First-principles data

We ran r²SCAN+rVV10 on Mo/Ta(110) (single adatom, 3% biaxial compression) (remark: this method missed its lab check on metal adatoms) and found that its adatom binding energy relative to the free atom (negative = bound) is -4.819 eV.
We ran HSE06 on interstitial Re in diamond cubic Si (Fd-3m) (net spin 0 μB at charge +1 and 1 μB at charge 0) (remark: such barriers missed their lab check, and real ones can be far lower) and found that its ΔEb for e⁻ capture (Marcus), initial charge state +1 is 1.37 eV.
When Co(N) in molybdenum mononitride (Pnma) (chemical potentials bounded by the elemental phases or spontaneous vacancy formation, competing compounds not considered) is calculated with PBEsol on r²SCAN geometries (remark: not checked against measurements; the perfect host can distort, which makes this less sure), the Co impurity formation energy in the Mo-rich limit, referenced to bulk Co is 3.08 eV and the Co impurity formation energy in the N-rich limit, referenced to bulk Co is 4.15 eV.
We ran r²SCAN on the Al(Zn)–Oᵢ pair in IGZO (P2/m) (Ga and Zn ordered in rows, charge -1, C1 symmetry, further mode above the host's phonon bands: the only one, largest on an O with 2 Ga and 1 Zn as neighbours) (remark: further local modes may be missing) and found that its harmonic wavenumber is 788 cm⁻¹.